Simulation summary

When Ge$_2$SbSr$_5$ (Fmmm) is calculated with SCAN+rVV10, the density of states N(E) averaged over approximately E$_F$ ± 0.4 eV is 0.288 states/eV per atom.
When B$_2$CV$_5$ (I4/mcm) is calculated with HSE06, the density of states N(E) averaged over approximately E$_F$ ± 0.4 eV is 0.320 states/eV per atom, the Voigt–Reuss–Hill shear modulus is 226.5 GPa, the modulus of elasticity (Hill average) is 541.5 GPa, the single-crystal elastic constant C11 is 640.8 GPa, the single-crystal elastic constant C12 is 93.27 GPa and the single-crystal elastic constant C13 is 168.7 GPa.
When an Ag substitutional on W in tungsten diphosphide (Cmc2$_1$) (25% Ag) is calculated with r2SCAN (remark: doubtful: the average over energy may be far from the value at the Fermi level itself, and can even change the other way), the density of states N(E) averaged over approximately E$_F$ ± 0.4 eV is 0.257 states/eV per atom.
When Hf4ScNb11C16 (Immm) is calculated with PBEsol, the density of states N(E) averaged over approximately E$_F$ ± 0.4 eV is 0.314 states/eV per atom.
We ran LDA on Li substituting for Ga (10-fold site) in BaZn2Ga6 (P4/mmm) (1 in 24) and found that its density of states N(E) averaged over approximately E$_F$ ± 0.4 eV is 0.328 states/eV per atom.
We ran PBEsol on N substituting for O (next to 2 Bi and 2 In) in In2BiO5 (C2/c) (1 in 20) (remark: doubtful: the average over energy may be far from the value at the Fermi level itself, and can even change the other way) and found that its density of states N(E) averaged over approximately E$_F$ ± 0.4 eV is 0.170 states/eV per atom.
When a Sn substitutional on Al (4-fold site) in Al$_9$Pd$_2$Sr$_3$ (Immm) (3.7% Sn) is calculated with OFR2 (remark: doubtful: the cells may differ in a second way, such as a distortion that only some of them made, so their differences needn't come from the stated change), the density of states N(E) averaged over approximately E$_F$ ± 0.4 eV is 0.375 states/eV per atom.
We ran r2SCAN+SOC on a Zr substitutional on Ta in PdS$_6$Ta$_2$ (C2/m) (1 in 6) and found that its density of states N(E) averaged over approximately E$_F$ ± 0.4 eV is 0.204 states/eV per atom.
We ran r2SCAN on an Ag substitutional on Zr in Ni$_2$Si$_2$Zr (I4/mmm) (1 in 5) and found that its density of states N(E) averaged over approximately E$_F$ ± 0.4 eV is 0.538 states/eV per atom.
When AuIn$_2$Ni$_5$ (I4/mmm) is calculated with PBEsol, the density of states N(E) averaged over approximately E$_F$ ± 0.4 eV is 1.095 states/eV per atom, the spin polarization ratio near the Fermi energy is -7.04 % and the largest on-site spin moment is 0.098 μB.
When a 2D sheet of Mo$_3$NS$_5$Se$_6$Ta$_3$ (close pair) is calculated with mBEEF (remark: doubtful: the cells may differ in a second way, such as a distortion that only some of them made, so their differences needn't come from the stated change), the density of states N(E) averaged over approximately E$_F$ ± 0.4 eV is 0.375 states/eV per atom.
We ran r2SCAN+D3(BJ) on a neutral vacancy on the Ag sublattice (13-fold site) in Ag$_3$Ca$_2$Sc (P4/mmm) (24-atom cell) and found that its density of states N(E) averaged over approximately E$_F$ ± 0.4 eV is 0.731 states/eV per atom.
When ZrMoS4 (P-3m1) is calculated with r2SCAN, the density of states N(E) averaged over approximately E$_F$ ± 0.4 eV is 0.229 states/eV per atom.
We ran r2SCAN on a neutral vacancy on the In sublattice in InRu$_3$Ta$_2$ (P4/mmm) (24-atom cell) and found that its density of states N(E) averaged over approximately E$_F$ ± 0.4 eV is 0.568 states/eV per atom.
When Hf$_2$N$_4$Ti$_3$ (P-3m1) is calculated with r2SCAN+rVV10, the density of states N(E) averaged over approximately E$_F$ ± 0.4 eV is 0.437 states/eV per atom.
We ran PBEsol on Pd substituting for Cu in Ag2CuSn (P4/mmm) (1 in 8) and found that its density of states N(E) averaged over approximately E$_F$ ± 0.4 eV is 0.302 states/eV per atom.
When a neutral vacancy on the Ba sublattice in AgBa$_2$In$_4$Pd$_3$ (C222) (30-atom cell) is calculated with v2-sregTM, the density of states N(E) averaged over approximately E$_F$ ± 0.4 eV is 0.566 states/eV per atom.
When Heusler Ga$_2$IrLi is calculated with PBEsol, the density of states N(E) averaged over approximately E$_F$ ± 0.4 eV is 0.408 states/eV per atom.
We ran PBEsol on a neutral vacancy on the Co sublattice in Al$_3$Co (P6$_3$/mmc) (32-atom cell) and found that its density of states N(E) averaged over approximately E$_F$ ± 0.4 eV is 0.280 states/eV per atom.
We ran PBEsol on neutral Ti on the Ir site in HfIr$_4$TiZn$_2$ (P4/mmm) (32-atom cell) and found that its density of states N(E) averaged over approximately E$_F$ ± 0.4 eV is 0.361 states/eV per atom.
When neutral Mo on the Ti site in BiMoTi$_2$ (P4/mmm) (32-atom cell) is calculated with HSE06, the density of states N(E) averaged over approximately E$_F$ ± 0.4 eV is 0.500 states/eV per atom.
When a Ta substitutional on Rh in NbRh (P4/mmm) (1 in 16) is calculated with r2SCAN+SOC, the density of states N(E) averaged over approximately E$_F$ ± 0.4 eV is 0.757 states/eV per atom.
We ran TM on an Y substitutional on Sr (next to 10 Ca and 2 Sr) in ordered Sr$_{0.375}$Ca$_{0.625}$ (Cmmm) (8.33% Y) and found that its density of states N(E) averaged over approximately E$_F$ ± 0.4 eV is 1.276 states/eV per atom.
We ran HSE12 on an Au substitutional on Cu in Al$_4$CuNi$_3$ (Pmmm) (1 in 4) and found that its density of states N(E) averaged over approximately E$_F$ ± 0.4 eV is 0.223 states/eV per atom.
We ran r2SCAN on a Hf substitutional on Nb in a sheet of triniobium octabromide (1 in 9) (remark: doubtful: the average over energy may be far from the value at the Fermi level itself, and can even change the other way) and found that its density of states N(E) averaged over approximately E$_F$ ± 0.4 eV is 0.222 states/eV per atom.
We ran r2SCAN on a Si substitutional on Al (site 4 of 4) in Ag$_3$Al$_4$ (R3m) (1 in 16) (remark: doubtful) and found that its density of states N(E) averaged over approximately E$_F$ ± 0.4 eV is 0.285 states/eV per atom.
We ran r2SCAN+D3(BJ)-ATM on a N substitutional on O (site 1 of 2) in 9R-barium ruthenate (R-3m) (1 in 18) and found that its density of states N(E) averaged over approximately E$_F$ ± 0.4 eV is 0.493 states/eV per atom.
When a F substitutional on B in hexagonal hafnium diboride (1 in 16) is calculated with r2SCAN, the density of states N(E) averaged over approximately E$_F$ ± 0.4 eV is 0.171 states/eV per atom.
When CaHf2Ir2 (Fmmm) is calculated with WC, the density of states N(E) averaged over approximately E$_F$ ± 0.4 eV is 0.609 states/eV per atom.
We ran PBEsol on Co7Cu3 (Amm2) and found that its density of states N(E) averaged over approximately E$_F$ ± 0.4 eV is 0.953 states/eV per atom, its spin polarization ratio near the Fermi energy is -58.50 % and its largest on-site spin moment is 1.580 μB.
When a neutral La-on-Au antisite in LaAuIn5 (P4/mmm) (28-atom cell) is calculated with r2SCAN, the density of states N(E) averaged over approximately E$_F$ ± 0.4 eV is 0.491 states/eV per atom.
When Ca5Bi3O12 (P-62m) is calculated with mBEEF, the density of states N(E) averaged over approximately E$_F$ ± 0.4 eV is 0.146 states/eV per atom.